Calculated properties

Calculations on an In atom (bonded to 6 O; 3.54 Å from the defect) at an O vacancy holding one H (charge +1; as H on metal; the missing O was bonded to 3 In and 1 Ga; nearest metals Ga at 1.9 Å, In at 2.2 Å, In at 2.4 Å, In at 2.6 Å and Zn at 3.3 Å) in a-InGaZnO4 at a low density of 5.53 g/cm³ with LAK on r²SCAN geometries (remark: such values missed their lab check, which had only other elements; a learned potential made the glass; includes a lasting rearrangement of the glass; the sign means little, as η is near 1) yield a ¹¹⁵In NMR quadrupolar coupling parameter C_Q of -198 MHz.